Computed values

Crystal	Case	Method	Remark	Mean nearest-neighbor distance of Y [Å]	Shortest nearest-neighbor distance of Y [Å]	Longest nearest-neighbor distance of Y [Å]	Displacement of Y from the lattice site [Å]	Mean nearest-neighbor distance of the replaced atom in the undoped host [Å]	Mean linear lattice strain if the cell were freed [%]
β-Ga2O3 (C2/m) with Y on 4.17% of the Ga sites (1.6×10²¹ cm⁻³)	periodic array of neutral dopants, site beside 6 O, at the undoped r2SCAN lattice, site symmetry m	r2SCAN	not checked against measurements	2.208	2.124	2.298	0.20	1.998	0.662